First-principles data

Experimentally, Si0.5Ge0.5 (alloy, amorphous) has an optical gap of 1.45 eV (film, hydrogenated a-Si,Ge:H, about 50 at.% Ge, glow discharge, Tauc plot).
Q: What does DFT-LDA give for SiGe (P-6m2) (-1% biaxial strain in the (10-10) plane)?
A: The calculated VBM–CBM gap is 0.22 eV.

Q: What does PBE+D3(BJ) give for Bi5Sb3Se12 (Pm) (+3.6% shear strain between [100] and [010]) (remark: doubtful: the k-points may have missed a band edge, or a crossing of bands)?
A: The calculated VBM–CBM gap is 0.83 eV.

Q: What does DFT-LDA give for Ti2VMoN2 (Imm2) (+1% uniaxial strain along [010])?
A: The calculated VBM–CBM gap is 0.00 eV.

Task: estimate the DFT-LDA result for MoSnTe4 (P-6m2) (on the lattice of MoVTe4).
Answer: calculated VBM–CBM gap 0.00 eV

Task: estimate the GGA-PBEsol result for ordered Cd0.25Hg0.25Zn0.5S (P3m1) (+3% biaxial strain in the (0001) plane, other dimensions held).
Answer: calculated VBM–CBM gap 0.59 eV

Q: What does GGA-PBEsol give for YCd2Si2 (P-3m1)?
A: The calculated VBM–CBM gap is 0.00 eV.

Task: estimate the r²SCAN result for ordered Hf0.5Zr0.25Ti0.25O2 (P-4m2).
Answer: calculated VBM–CBM gap 2.67 eV

Task: estimate the r²SCAN+rVV10 result for ordered MoS0.25Se1.75 (Cm) (at 1 GPa).
Answer: calculated VBM–CBM gap 0.87 eV

Task: estimate the HSE result for ordered W0.5Mo0.5SeTe (P3m1) (-1.5% biaxial strain in the (0001) plane, other dimensions held) (remark: doubtful: the k-points may have missed a band edge, or a crossing of bands).
Answer: calculated VBM–CBM gap 1.03 eV

Task: estimate the r²SCAN0 result for Mg4SSeTe2 (P-42m).
Answer: calculated VBM–CBM gap 3.58 eV

As measured, SiC (P63mc) has a band gap of 3.26 eV (4H, below 5 K).
Q: What does GW (G₀W₀@PBE) give for 4H-SiC (P63mc) (started as P63mc)?
A: The calculated VBM–CBM gap is 3.06 eV.

Task: estimate the PBE0@PBE result for Ba4HfO6 (R-3c) (+1% biaxial strain in the (0001) plane).
Answer: calculated VBM–CBM gap 5.34 eV